Computed values

Compound & Symmetry & System & Method & Remark & Result \\
\hline
gallium nitride (GaN) & P6$_{3}$mc & In substituting for Ga at an a-type threading edge dislocation (TED), Burgers vector 1/3⟨11-20⟩, line along [0001], glide plane (1-100), core structure: 5/7 ring, one defect per 10.4 Å of line & HSE06 on r2SCAN geometries & the same calculation in r2SCAN missed its lab check in Si & dislocation binding energy of the defect with charge 0, positive if attractive 0.95 eV \\
cobalt (Co) & P6$_{3}$/mmc & Ta replacing Co at the 1/3⟨11-20⟩(0001) edge dislocation, b = 1/3⟨11-20⟩, line direction ⟨1-100⟩, slip plane (0001), one defect per 8.7 Å of dislocation line & RPBE & the same calculation in r2SCAN missed its lab check in other metals & defect–dislocation interaction energy, with attraction counted as positive 0.40 eV \\
silicon (Si) & Fd$\bar{3}$m & ruthenium interstitial at the Lomer edge dislocation, Burgers vector 1/2⟨110⟩, line along ⟨110⟩, glide plane (001), core structure: 5/7 ring, one defect per 15.4 Å of line & HSE06 on r2SCAN geometries & the same calculation in r2SCAN missed its lab check; the crystal between the cell's cores is strongly sheared & dislocation binding energy for a Fermi level 0.23 eV above the valence band maximum, positive if attractive 0.41 eV; dislocation binding energy for a Fermi level 0.93 eV above the valence band maximum, positive if attractive 0.78 eV \\
iridium (Ir) & Fm$\bar{3}$m & O interstitial at the 1/2⟨110⟩ edge dislocation, slip vector 1/2⟨110⟩ on (111), line sense along ⟨112⟩, one defect per 9.4 Å of dislocation length & RPBE on PBEsol geometries & the same calculation in r2SCAN missed its lab check in other metals & defect–dislocation interaction energy, with attraction counted as positive 2.01 eV \\
SiC & P63mc & V on Si's site at the Si core of the basal 90° Shockley partial, 4H polytype, Burgers vector 1/3⟨1-100⟩, line along ⟨11-20⟩, glide plane (0001), core structure: glide set, with the double-period reconstruction, one defect per 12.3 Å of line & dielectric-dependent r2SCAN hybrid on r2SCAN geometries & the same calculation in r2SCAN missed its lab check in Si & dislocation binding energy of the defect with charge 0, positive if attractive 0.90 eV \\
germanium (Ge) & Fd$\bar{3}$m & Si_Ge at the 90° Shockley partial, Burgers vector 1/6⟨112⟩, line along ⟨110⟩, glide plane (111), core structure: glide set, with the double-period reconstruction, one defect per 16.1 Å of line & dielectric-dependent r2SCAN hybrid on r2SCAN geometries & the same calculation in r2SCAN missed its lab check in Si; an electronic state is unsure & dislocation binding energy of the defect with charge 0, positive if attractive 0.08 eV \\
ruthenium (Ru) & P6$_{3}$/mmc & Sn replacing Ru at the 1/3⟨11-20⟩(0001) edge dislocation, b = 1/3⟨11-20⟩, line direction ⟨1-100⟩, slip plane (0001), one defect per 9.3 Å of dislocation line & r2SCAN on PBEsol geometries & this method missed its lab check in other metals & defect–dislocation interaction energy, with attraction counted as positive 2.05 eV \\
nickel (Ni) & Fm$\bar{3}$m & Ni-site Ar impurity at the edge dislocation (b = 1/2⟨110⟩), slip vector 1/2⟨110⟩ on (111), line sense along ⟨112⟩, one defect per 8.7 Å of dislocation length & r2SCAN on RPBE geometries & this method missed its lab check & defect–dislocation interaction energy, with attraction counted as positive 1.42 eV \\
molybdenum (Mo) & Im$\bar{3}$m & Mo-site V impurity at the edge dislocation (b = 1/2⟨111⟩), slip vector 1/2⟨111⟩ on (110), line sense along ⟨112⟩, one defect per 7.7 Å of dislocation length & r2SCAN on PBEsol geometries & this method missed its lab check in other metals & defect–dislocation interaction energy, with attraction counted as positive 0.31 eV \\
iron (Fe) & Im$\bar{3}$m & interstitial hydrogen atom at the 1/2⟨111⟩ screw dislocation, Burgers vector b = 1/2⟨111⟩, ξ = ⟨111⟩, linear defect density of 1 per 7.4 Å & RPBE & the same calculation in r2SCAN missed its lab check; functionals differ widely in iron & defect–dislocation interaction energy, with attraction counted as positive 0.18 eV \\
gold (Au) & Fm$\bar{3}$m & Au-site W impurity at the 60° dislocation (b = 1/2⟨110⟩), slip vector 1/2⟨110⟩ on (111), line sense along ⟨110⟩, one defect per 8.7 Å of dislocation length & GGA-PBEsol & the same calculation in r2SCAN missed its lab check in other metals; only the best place tried, as it's hardly bound or is repelled & defect–dislocation interaction energy, with attraction counted as positive -0.02 eV \\
gallium arsenide (GaAs) & F$\bar{4}$3m & substitutional Te on the As site at the Ga-core 90° Shockley partial, Burgers vector 1/6⟨112⟩, line along ⟨110⟩, glide plane (111), core structure: glide set, with the double-period reconstruction, one defect per 16.0 Å of line & r²SCAN & this method missed its lab check in Si; includes the potential of a charged line, which depends on the cell & dislocation binding energy for a Fermi level 0.21 eV above the valence band maximum, positive if attractive 0.56 eV; dislocation binding energy for a Fermi level 0.82 eV above the valence band maximum, positive if attractive 0.56 eV \\